Crystal, Space group, Theory, Remark, E_form [eV per atom]
hexagonal MgHg2Se3, "P63mc, No. 186", HSE, doubtful: it includes the strain energy of another functional's geometry, -0.67
monoclinic MnFe2Co3, "P2/m, No. 10", GGA-PBEsol, -, 0.04
Zr2ZnAl, I4/mmm, SCAN, doubtful: it includes the strain energy of another functional's geometry, -0.41
monoclinic CaNi4S4O4, "C2/m, No. 12", DFT-LDA, doubtful: it includes the strain energy of another functional's geometry, -0.97
tetragonal MoSiSb, "I4mm, No. 107", PET-OMAD-S (machine-learned potential), -, -0.01
hexagonal LaPtCu4, "P-6m2, No. 187", SCAN, -, -0.43
tetragonal BaMgAl, "I4/mmm, No. 139", PET-OMAD-S (machine-learned potential), -, -0.11
rhombohedral AgCuAl4, "R-3m, No. 166", PET-MAD-S 1.6 (machine-learned potential), -, -0.10
tetragonal BeAl2Se4, "I-4, No. 82", PET-OMat-S (machine-learned potential), -, -0.84
Zr2In, P63/mmc, revTPSS, doubtful: it includes the strain energy of another functional's geometry, -0.32
monoclinic Au2CS3, "P21/m, No. 11", r²SCAN+D3(BJ), -, 0.10
tetragonal V2Ru3Zn, "P4/mmm, No. 123", PET-MAD-S 1.6 (machine-learned potential), -, -0.35
rhombohedral TaNb2WO6, "R3, No. 146", DFT-LDA, doubtful: it includes the strain energy of another functional's geometry, -2.37
RbGaGeBrCl5, P1, GGA-PBEsol, -, -1.22
Sr3PbO4, I4mm, SevenNet-0 (machine-learned potential), doubtful: it includes the strain energy of another functional's geometry, -2.14
LiLaTe2, R-3m, GGA-PBEsol, -, -1.34
tetragonal CsMg2GaSe4, "I-42m, No. 121", r²SCAN, -, -1.16
Cu2Ga2O5, R3m, GGA-PBEsol, -, -1.21
hexagonal Mg3Y3AuSi2, "P-62m, No. 189", rSCAN, doubtful: it includes the strain energy of another functional's geometry, -0.77
YTl2BiS4, P2/m, LAK, -, -1.17
Rh2PdSn, I4/mmm, DFT-LDA, -, -0.30
ZrRu3B, Pm-3m, GGA-PBEsol, -, -0.45
tetragonal LuNbSi, "P4/nmm, No. 129", HSE, -, -0.72
tetragonal Hf2RhZn, "P4/mmm, No. 123", HSE, doubtful: it includes the strain energy of another functional's geometry, -0.57